Q: What does GGA-PBEsol give for rhombohedral Ba₄PdPt₃Si₄ (R3)?
A: The magnetic moment per atom is 0.00 μB/atom.

Q: What does r²SCAN give for orthorhombic Ca₂AuN (Cmcm)?
A: The magnetic moment per atom is 0.00 μB/atom.

Q: What does r²SCAN give for Pd2SbAs2P (P21)?
A: The magnetic moment per atom is 0.00 μB/atom.

Task: estimate the r2SCAN+rVV10 result for tetragonal B₁₄As₃P₁₁ (P4̄m2).
Answer: magnetic moment per atom 0.00 μB/atom

Task: estimate the r2SCAN+D4 result for trigonal V₂O₅ (P321).
Answer: magnetic moment per atom 0.00 μB/atom

Task: estimate the GGA-PBEsol result for Zr19Te20 (R3m).
Answer: magnetic moment per atom 0.00 μB/atom

Task: estimate the r2SCAN+rVV10 result for triclinic CsHg₂AuSi₂Te₆ (P1̄).
Answer: magnetic moment per atom 0.00 μB/atom

Q: What does r2SCAN+rVV10 give for CsScO2 (R-3m)?
A: The magnetic moment per atom is 0.00 μB/atom.

Q: What does r2SCAN+U give for NiRh2O4 (Fd-3m)?
A: The magnetic moment per atom is 0.00 μB/atom.

Task: estimate the r2SCAN+rVV10 result for orthorhombic KCdAs (Pnma).
Answer: magnetic moment per atom 0.00 μB/atom

Q: What does r²SCAN give for tetragonal Zr₂SbO₃ (P4/nmm)?
A: The magnetic moment per atom is 0.00 μB/atom.

Q: What does r²SCAN give for triclinic Cs₁₁La₁₃N₂Se₃S₂₀ (P1)?
A: The magnetic moment per atom is 0.00 μB/atom.